Calculated properties

r2SCAN+rVV10 run on ferroelectric Pca2_1 HfO₂(001) film sandwiched between Mo(110) electrodes under short-circuit conditions, 8 cation planes thick, bcc Mo strained to fit the film, abrupt single-domain model, polarization counted from cubic fluorite, with 1/2 O added for each outermost cation at its top interface, polarized toward the top interface, planes counted from the interface that the polarization points away from (remark: not checked against measurements) finished: out-of-plane polar cation–anion displacement δz in cation plane 8 = 0.27 angstrom
r2SCAN+rVV10 run on ferroelectric Pca2_1 ZrO₂(001) film sandwiched between Ti-terminated TiN(111) electrodes under short-circuit conditions, 8 cation planes thick, rock-salt TiN strained to fit the film, abrupt single-domain model, polarization counted from cubic fluorite, with 1 O added for each outermost cation at its top interface, polarized toward the top interface, planes counted from the interface that the polarization points away from (remark: not checked against measurements) finished: out-of-plane polar cation–anion displacement δz in cation plane 8 = 0.12 angstrom